First-principles data

Compound, Space group, Theory, MLIP atomic volume at 300 K with phonon contributions [Å3/atom]
TbPd2SiP, "I4mm, no. 107", "a learned potential, at 300 K with vibrations, on a structure that the potential relaxed and DFT didn't", 16.57
Ir3Zn2Ge, "P-3m1, no. 164", "a learned potential, at 300 K with vibrations, on a structure that the potential relaxed and DFT didn't", 13.65